GGA-PBE gives the (110) surface of Fe2CoPd (P4/mmm) (3.9 Å film) a work function φ of 4.6 eV.
GGA-PBEsol gives a (1 0 1)-oriented surface of SrNi2Ge2 (I4/mmm) (7.7 Å film) a work function φ of 4.3 eV.
GGA-PBEsol gives a (1 1 1)-oriented surface of NiSi2 (Fm-3m) (9.3 Å film) a work function φ of 4.5 eV. When NiSi2 (Fm-3m) is measured, the work function is 5.03 eV.
r²SCAN gives the (010) surface of HfCoNiSi2 (C2/m) (3.7 Å film) a work function φ of 4.8 eV.
GGA-PBEsol gives a (11-20)-oriented surface of rhombohedral Bi (R-3m) (9.2 Å film) a work function φ of 3.9 eV. Experiment gives Bi (R-3m) a work function of 4.32 eV (mean of literature values).
rVV10 gives a (1 0 0)-oriented surface of WMo (Cmmm) (9.5 Å film) a work function φ of 4.4 eV.
LDA gives a (1 0 0)-oriented surface of C54-TiSi2 (4.8 Å film) a work function φ of 4.1 eV. Measurements on TiSi2 (Fddd) find a work function of 4 eV (approximate mid-value of reported values).
GGA-PBEsol gives a (0001)-oriented surface of hexagonal NbSi2 (8.8 Å film) a work function φ of 4.1 eV. As measured, NbSi2 (P6222) has a work function of 4.18 eV (298 K).
GGA-PBE predicts that a (0 0 1)-oriented surface of FeSi-type CoGe (9.1 Å film) has a work function φ of 4.3 eV.
PBE+D3 predicts that B at a substitutional site (B(C)) in a sheet of C (1 in 32) has a work function φ of 5.2 eV.
r²SCAN predicts that a (100) film of ZrTiSi2 (about 8 Å thick (on the ordered crystal's own axes), with Hf for the outermost Ti) has a work function φ of 3.5 eV.
GGA-PBE predicts that the (001) surface of Hf5CN4 (I4/m) (9.1 Å film) has a work function φ of 2.3 eV.
PW91 predicts that a neutral Se vacancy (next to 2 Sn and 1 Zr) in a sheet of ZrSnSe4 (36-atom cell) has a work function φ of 5.7 eV.
r2SCAN+SOC gives a (0 1 0)-oriented surface of WMoSi4 (Cmmm) (11.7 Å film) a work function φ of 4.6 eV.
GGA-PBE gives the (110) surface of VTiTaC3 (I4mm) (4.3 Å film) a work function φ of 3.7 eV.
r²SCAN gives a (111) surface slab of Al (about 12 Å thick, with In for the outermost Al) a work function φ of 3.7 eV.
r²SCAN predicts that a (1 0 0)-oriented surface of WGeSi (C2/m) (16.0 Å film) has a work function φ of 4.6 eV.
GGA-PBE gives a (0 1 0)-oriented surface of PdNiGeSi (Pmn21) (11.5 Å film) a work function φ of 4.7 eV.
GGA-PBEsol predicts that Br substituting for Te (4-fold site) in a sheet of LaTe3 (1 in 24) has a work function φ of 5.5 eV.
GGA-PBE predicts that a (1 1 0)-oriented surface of FeCoNi2B2 (Fmm2) (5.4 Å film) has a work function φ of 4.6 eV.
rev-vdW-DF2 predicts that a (0 1 0)-oriented surface of PdPtTe2 (P21/m) (4.0 Å film) has a work function φ of 4.6 eV.
r2SCAN+D3(BJ)-ATM gives the (100) surface of Ti4O5 (I4/m) (6.6 Å film) a work function φ of 2.2 eV.
GGA-PBE predicts that a (1 1 1)-oriented surface of NaTl-type LiZn (Fd-3m) (3.5 Å film) has a work function φ of 2.8 eV.
PBE+D3(BJ) predicts that the (001) surface of Cu (Fm-3m) (14.3 Å film) has a work function φ of 4.6 eV. Experimentally, it has a work function of 4.6 eV (single crystal, (001) face).
r²SCAN gives a (111) surface slab of Sn (about 8 Å thick, with Ag for the outermost Sn) a work function φ of 4.1 eV.
PBE+D3(BJ) predicts that a 2D sheet of VS2 (P-3m1) (4 layers) has a work function φ of 5.5 eV.
GGA-PBEsol predicts that the (100) surface of SrAg2Si2 (I4/mmm) (6.5 Å film) has a work function φ of 3.6 eV.
GGA-PBE gives a (10-10)-oriented surface of NbMo2 (P-3m1) (10.5 Å film) (remark: doubtful: the cells may differ in a second way, such as a distortion that only some of them made, so their differences needn't come from the stated change) a work function φ of 4.2 eV.
PBE+D3(BJ) predicts that a 2D sheet of HfZrVTe6 (Cm) (2 layers) has a work function φ of 4.9 eV.
LDA predicts that a (100) film of SnSb (about 9 Å thick, with Al for the outermost Sn) has a work function φ of 4.6 eV.
GGA-PBEsol gives a (1 0 0)-oriented surface of Sr2CuO3 (Immm) (5.3 Å film) a work function φ of 2.3 eV.
BLYP gives the (100) surface of Sc3Pb (I4/mmm) (6.5 Å film) a work function φ of 2.5 eV.